{"compound": "Pt4Ni5", "space_group": "C2/m", "method": "r2SCAN meta-GGA", "bulk modulus [GPa]": 222}
{"compound": "Cu3TaPo3Se", "space_group": "R3m", "system": "elements: metals", "method": "r2SCAN meta-GGA", "remark": "another defect is cheaper", "formation energy of the most stable exchange antisite pair [eV]": 2.79}
{"compound": "Sn(SeO4)2", "space_group": "P-3", "method": "r2SCAN+rVV10", "conduction-band effective mass [m_e]": 0.51}
{"compound": "TaCa2O4F", "space_group": "Pnma", "method": "HSE06 hybrid DFT", "computed minimum vertical gap between the valence and conduction bands [eV]": 6.09, "mass density [g/cm³]": 4.84}
{"compound": "NaLa(O2)2", "space_group": "P-1", "method": "HSE06 hybrid DFT", "computed band gap [eV]": 5.28}
{"compound": "Mg8Er", "space_group": "P3m1", "method": "r2SCAN meta-GGA", "cell volume per atom [Å3/atom]": 23.7}
{"compound": "PbTaZr2LuC3", "space_group": "P-6m2", "method": "r2SCAN meta-GGA", "mass density [g/cm³]": 10.46, "E_hull (compound itself excluded from the hull) [meV/atom]": 15, "cohesive energy [eV per atom]": 6.99, "DOS at EF [per eV per atom]": 0.27}
{"compound": "W3TaC3", "space_group": "Pm-3m", "method": "r2SCAN meta-GGA", "cell volume per atom [Å3/atom]": 11.6}